Calculated properties

* ZnSb2O6 [P-31m]: hybrid DFT (HSE06) enthalpy of formation -1.4 eV/atom
* TlOs2O4(PO4) [C2]: DFT (r2SCAN) enthalpy of formation -1.5 eV/atom
* Ba3SnS4 [Pm-3m]: r2SCAN+rVV10 enthalpy of formation -1.9 eV/atom
* MnNiSn [F-43m]: DFT (r2SCAN) enthalpy of formation -0.2 eV/atom
* RbNbS2 [P63/mmc]: DFT (r2SCAN) enthalpy of formation -1.3 eV/atom
* CoO(OH) (cobalt oxyhydroxide) [Pnma], without spin polarization: r2SCAN+U enthalpy of formation -1.2 eV/atom
* Ca6NiZnSn [Immm]: DFT (r2SCAN) enthalpy of formation -0.3 eV/atom
* CsRbMgPb [P4/nmm], without spin polarization: DFT (r2SCAN) enthalpy of formation -0.2 eV/atom
* NaBiO2 [C2/c]: r2SCANh enthalpy of formation -1.4 eV/atom
* SrCoTeO6 [P312]: r2SCAN+U enthalpy of formation -1.7 eV/atom
* Li16CaMg12 [I-43m]: DFT (r2SCAN) enthalpy of formation 0.0 eV/atom
* Cs2YF5 [P4/mmm]: DFT (r2SCAN) enthalpy of formation -3.7 eV/atom
* K5Na3S4 [P-42m]: HSEsol enthalpy of formation -1.1 eV/atom
* BiBr (bismuth monobromide) [C2/m]: r2SCAN+rVV10 enthalpy of formation -0.5 eV/atom
* K4SBr2 [R-3m]: r2SCAN+rVV10 enthalpy of formation -1.6 eV/atom
* KPt2O4 [I41/a]: DFT (r2SCAN) enthalpy of formation -0.8 eV/atom